Calculated properties

| formula | space group | system | functional | strain normal to the (001) plane [%] |
|---|---|---|---|---|
| Cu3Se2 | P-421m | +1.5% biaxial strain in the (001) plane | DFT (PBEsol) | -1.845 |
| MgRuSn4 | I4/mcm | +2.4% biaxial strain in the (001) plane | DFT (PBE) | -1.104 |
| ZrTa7C8 | I4/mmm | -1.2% biaxial strain in the (001) plane | DFT (PBEsol) | 0.420 |
| ordered Si<sub>0.5</sub>Ge<sub>0.25</sub>Sn<sub>0.25</sub> | P-4m2 | -2% biaxial strain in the (001) plane | DFT (PBEsol) | 1.634 |
| MoSi2-type OsAl<sub>2</sub> | - | +0.8% biaxial strain in the (001) plane | DFT (PBE) | -0.523 |
| Pb2FeNbO6 | P4/mmm | -0.8% biaxial strain in the (001) plane | r2SCAN meta-GGA | 0.760 |
| Na6AsPSe8 | P-4 | +1.5% biaxial strain in the (001) plane | DFT (PBEsol) | -1.135 |
| LiLaSb<sub>2</sub>O<sub>7</sub> | I-4m2 | -4.5% biaxial strain in the (001) plane | DFT-LDA | 7.318 |